DFT results

H$_{3}$NRb$_{2}$Sn$_{2}$ (P2$_{1}$/c, No. 14) / r²SCAN+rVV10 / distance to the next valence band: 0.00 eV
Ba$_{4}$MgO$_{30}$Ta$_{10}$ (Imm2, No. 44) / r2SCAN / distance to the next valence band: 0.00 eV
ErRb$_{3}$Sc$_{2}$Se$_{6}$ (C2/m, No. 12) / r²SCAN+rVV10 / distance to the next valence band: 0.00 eV
BaCu$_{2}$SSe$_{3}$Sn (P1, No. 1) / r²SCAN+rVV10 / distance to the next valence band: 0.11 eV
K$_{2}$Na$_{2}$Sb$_{2}$F$_{10}$·3H$_{2}$O (Cmcm, No. 63) / r2SCAN / distance to the next valence band: 0.00 eV
Cl$_{6}$InKSn (P312, No. 149) / r²SCAN+rVV10 / distance to the next valence band: 1.43 eV
CsO$_{19}$P$_{5}$Ti$_{3}$ (Cm, No. 8) / r2SCAN / distance to the next valence band: 0.05 eV
Cu$_{2}$GaO$_{4}$Sc (P$\bar{3}$m1, No. 164) / r2SCAN / distance to the next valence band: 0.00 eV
C$_{15}$H$_{12}$N$_{4}$ (P$\bar{1}$, No. 2) / r²SCAN+rVV10 / distance to the next valence band: 0.00 eV
DyNd$_{2}$Se$_{6}$Tl$_{3}$ (C2/m, No. 12) / r²SCAN+rVV10 / distance to the next valence band: 1.02 eV
CdKLiO$_{2}$ (C2/m, No. 12) / r2SCAN / distance to the next valence band: 0.11 eV
AsCdPSn (I2$_{1}$2$_{1}$2$_{1}$, No. 24) / r²SCAN+rVV10 / distance to the next valence band: 0.00 eV
RaPb(BO3)2 (R-3) / r2SCAN / distance to the next valence band: 0.08 eV
Tl2PbPo2 (R-3m) / r²SCAN+rVV10 / distance to the next valence band: 0.60 eV
RbRh(SO4)2 (C2/m) / r2SCAN / distance to the next valence band: 0.23 eV
Cl$_{6}$MgNaSb (P$\bar{3}$1c, No. 163) / r²SCAN+rVV10 / distance to the next valence band: 0.00 eV
Cs3CaHg2Cl9 (P-3m1) / r²SCAN+rVV10 / distance to the next valence band: 0.00 eV
In$_{2}$K$_{2}$OSb$_{2}$ (C2/m, No. 12) / r²SCAN+rVV10 / distance to the next valence band: 0.17 eV
La$_{5}$NaS$_{8}$ (I$\bar{4}$, No. 82) / r2SCAN / distance to the next valence band: 0.00 eV
AgLu$_{3}$O$_{6}$ (P$\bar{1}$, No. 2) / r2SCAN / distance to the next valence band: 0.27 eV
Fr4ICl3 (Cmmm) / r²SCAN+rVV10 / distance to the next valence band: 0.04 eV
O$_{9}$P$_{3}$RbZn (R32, No. 155) / r2SCAN / distance to the next valence band: 0.00 eV
La2CuGaSe5 (Cmc21) / r²SCAN+rVV10 / distance to the next valence band: 0.00 eV
half-Heusler RuSbV / r2SCAN / distance to the next valence band: 0.00 eV
Li$_{6}$O$_{6}$W (R$\bar{3}$, No. 148) / r2SCAN / distance to the next valence band: 0.06 eV
KIO2Cl2 (Cmcm) / r²SCAN+rVV10 / distance to the next valence band: 0.00 eV
O$_{12}$Sr$_{4}$Ti$_{3}$Zr (Pmmm, No. 47) / r2SCAN / distance to the next valence band: 0.00 eV
O$_{12}$Sb$_{4}$Zr (I4/mmm, No. 139) / r2SCAN / distance to the next valence band: 0.09 eV
Na$_{4}$O$_{8}$ScY$_{3}$ (R$\bar{3}$m, No. 166) / r2SCAN / distance to the next valence band: 0.00 eV
PrBiCu2O2Se2 (P4mm) / r2SCAN / distance to the next valence band: 0.00 eV
Br$_{6}$HfIn$_{2}$ (R$\bar{3}$, No. 148) / r²SCAN+rVV10 / distance to the next valence band: 0.22 eV
lithium tetraiodogallate (LiGaI$_{4}$) (P2$_{1}$/c, No. 14) / r²SCAN+rVV10 / distance to the next valence band: 0.00 eV